DFT results

| Crystal | Symmetry | Method | Remark | Total magnetic moment per atom [μB per atom] |
|---|---|---|---|---|
| rhodium zinc antimonide RhZn3Sb3 | P63/mmc | r2SCAN+rVV10 | - | 0.00 |
| copper zinc iron oxide CuZn2FeO4 | P-3m1 | r2SCAN | - | 0.00 |
| nickel vanadium oxide NiVO3 | Cc | r2SCAN+U | - | 0.00 |
| Li5Fe7O3F13 | P1 | r2SCAN+U | the magnetic order is undecided | 0.43 |